First-principles data

polar Pca2₁ phase of HfO2 with 3.12 cat.% Lu and 3.12 cat.% Nb, zero stress, one Hf30LuNbO64 special quasirandom structure (SQS) by r²SCAN (remark: not checked against measurements) → mean optical dielectric constant 4.75
adlayer of Me-amd on Ru/Si-terminated CsCl-type RuSi(110), 1.7 nm² cell, Me-amd: N,N'-dimethylacetamidinate by rev-vdW-DF2 (remark: not checked against measurements) → adsorbate formation energy, averaged over all adsorbates at 0.6/nm², with respect to CH4(g), NH3(g) and H2(g) 3.06 eV, adsorbate formation energy, averaged over all adsorbates at 1.2/nm², with respect to CH4(g), NH3(g) and H2(g) 3.09 eV, adsorbate formation energy, averaged over all adsorbates at 1.8/nm², with respect to CH4(g), NH3(g) and H2(g) 3.12 eV, adsorbate formation energy, averaged over all adsorbates at 2.4/nm², with respect to CH4(g), NH3(g) and H2(g) 3.18 eV, adsorbate formation energy, averaged over all adsorbates at 2.9/nm², with respect to CH4(g), NH3(g) and H2(g) 3.24 eV, adsorbate formation energy, averaged over all adsorbates at 3.5/nm², with respect to CH4(g), NH3(g) and H2(g) 3.37 eV
H-loss channel forming AlH(OSiH3)⁻ in DEA to gaseous AlH2(OSiH3) by B2GP-PLYP-D3(BJ)//ωB97X-D3(BJ) (remark: not checked against measurements) → thermochemical onset at 0 K 2.30 eV
single Al atom on freestanding graphene with a V3 defect by r²SCAN+rVV10 (remark: this method missed its lab check) → E_ads at the most favorable site, referenced to the isolated atom, positive for binding 6.39 eV, E_TS − E_free atom for penetration through the sheet -6.29 eV, relative energy of the deepest site (zero: Al atom in its bulk) -2.65 eV, energy of the penetration transition state referenced to bulk Al -2.56 eV, energy of the most strongly bound site measured from the adatom state on the pristine sheet -5.31 eV, energy at the top of the pass-through path measured from the adatom state on the pristine monolayer -5.22 eV